Q: What does vdW-DF3-opt2 give for SrRuRhP₂ (1 0 0) (I4̄m2) (7.9 Å film)?
A: The near-Fermi-level density of states (DOS, window half-width ≈ 0.2 eV) is 0.520 states/eV per atom.

Task: estimate the WC result for Cd₂OS (P3m1).
Answer: calculated energy separation between the highest filled and lowest empty states 0.000 eV

Task: estimate the r2SCAN+SOC result for WMo₂Al₈ (1 0 0) (C2/m) (4.5 Å film).
Answer: calculated electronic band gap 0.00 eV

Task: estimate the rMS-RPBEl result for an Y-for-La substitution in La₂Pt₆PdB (R3̄m) (1 in 8).
Answer: near-Fermi-level density of states (DOS, window half-width ≈ 0.4 eV) 0.531 states/eV per atom

Q: What does HSE06 give for Ta₂Al (1 0 1) (I4/mcm) (5.9 Å film)?
A: The near-Fermi-level density of states (DOS, window half-width ≈ 0.2 eV) is 0.555 states/eV per atom.

Q: What does PBEsol give for CaScTiPt₂ (1 0 0) (I4̄m2) (13.1 Å film)?
A: The E_surf is 1.41 J m-2.

Task: estimate the OFR2 result for Ni₂Pt₂AlSi₇ (Fmm2) (remark: doubtful: it includes the strain energy of another functional's geometry).
Answer: mixing energy relative to NiPtAl₄ and NiPtSi₄ in the P4/mmm structure -54.09 meV per atom

Task: estimate the PBE0 result for RhTeBr (P3m1).
Answer: calculated widest DOS gap near the Fermi level EF 2.139 eV and calculated energy separation between the highest filled and lowest empty states 2.139 eV

Task: estimate the HISS result for a neutral vacant Ir site in W₃Mo₃RuIr (R3) (32-atom cell).
Answer: near-Fermi-level density of states (DOS, window half-width ≈ 0.4 eV) 0.697 states/eV per atom

Q: What does r2SCAN+D3(BJ) give for a (0 0 1) slab of strontium mononitride (SrN) (C2/m) (19.9 Å film)?
A: The work function φ is 1.70 eV.

Task: estimate the LDA result for a neutral Bi antisite on the S site (3-fold site) in MnBiS₂Br (C2/m) (30-atom cell) (remark: not the ground state).
Answer: total magnetic moment per cell 29 μ_B and largest on-site spin moment 4.255 μ_B

Task: estimate the r2SCAN result for the (100) surface of Ir4Pt5 (I4/mmm) (4.1 Å film).
Answer: near-Fermi-level density of states (DOS, window half-width ≈ 0.2 eV) 1.602 states/eV per atom